{"compound": "aragonite (calcium carbonate)", "method": "r2SCAN+rVV10", "shear modulus [GPa]": 41, "modulus of elasticity [GPa]": 105, "experiment": "shear modulus = 38.8 GPa (aragonite, isotropic polycrystal average), Young's modulus = 92.6 GPa (aragonite)"}
{"compound": "Ca2Pt3Ga", "space_group": "R-3m", "method": "r²SCAN", "shear modulus [GPa]": 53, "modulus of elasticity [GPa]": 139}
{"compound": "Ba2Rh3", "space_group": "Cmce", "method": "r²SCAN", "shear modulus [GPa]": 20, "modulus of elasticity [GPa]": 54}
{"compound": "Nd2Fe4Rh13", "space_group": "R3m", "method": "r²SCAN", "shear modulus [GPa]": 67, "modulus of elasticity [GPa]": 180}
{"compound": "Li3CaAg2", "space_group": "C2/m", "method": "r²SCAN", "shear modulus [GPa]": 12, "modulus of elasticity [GPa]": 32}
{"compound": "Pt2TiSi", "space_group": "Pnma", "method": "r²SCAN", "shear modulus [GPa]": 60, "modulus of elasticity [GPa]": 165}
{"compound": "Sc4Mg3Cu", "space_group": "P4/mmm", "method": "GGA-PBEsol", "shear modulus [GPa]": 29, "modulus of elasticity [GPa]": 75}
{"compound": "Ti5WRe4", "space_group": "R-3m", "method": "r²SCAN", "shear modulus [GPa]": 54, "modulus of elasticity [GPa]": 151}
{"compound": "CaMoN2", "space_group": "P6_3/mmc", "system": "no spin", "method": "r²SCAN", "shear modulus [GPa]": 163, "modulus of elasticity [GPa]": 396}
{"compound": "TaPd7", "space_group": "I4/mmm", "method": "r²SCAN", "shear modulus [GPa]": 78, "modulus of elasticity [GPa]": 208}
{"compound": "Sm2GaGe", "space_group": "P2_1/m", "method": "r²SCAN", "shear modulus [GPa]": 52, "modulus of elasticity [GPa]": 126}
{"compound": "IrOsSb4C6O6F26", "space_group": "P1", "method": "r2SCAN+rVV10", "shear modulus [GPa]": 6, "modulus of elasticity [GPa]": 15}
{"compound": "Ni3PdGe4", "space_group": "P2_1/m", "method": "r²SCAN", "shear modulus [GPa]": 64, "modulus of elasticity [GPa]": 169}
{"compound": "GdMg2Au", "space_group": "Cmcm", "method": "r²SCAN", "shear modulus [GPa]": 25, "modulus of elasticity [GPa]": 67}
{"compound": "Bi7RhSi8O28", "space_group": "P1", "method": "r²SCAN", "shear modulus [GPa]": 45, "modulus of elasticity [GPa]": 117}
{"compound": "Zr9SnO20", "space_group": "C2/m", "method": "r²SCAN", "shear modulus [GPa]": 98, "modulus of elasticity [GPa]": 255}